Calculated properties

[DFT (r2SCAN)] AlSb [F-43m], in shear on (111) along [1-10], other stresses relaxed: volumetric strain at a shear strain of 21% = -1.3 %, volumetric strain at a shear strain of 24.5% = -2.0 %, volumetric strain at a shear strain of 28% = -2.8 %, volumetric strain at a shear strain of 31.5% = -3.8 %, volumetric strain at a shear strain of 35% = -5.0 %
[DFT (r2SCAN)] ruthenium metal [P6_3/mmc], ordered alloy formed by replacing 1 out of every 16 Ru atoms with Sc, neutral Ru15Sc cell of symmetry P-6m2, in tension along [0001], other stresses relaxed (remark: run without spin, though a magnetic state lies lower at the highest stress): volume change at 15% tensile strain = 8.7 %, volume change at 17.5% tensile strain = 10.1 %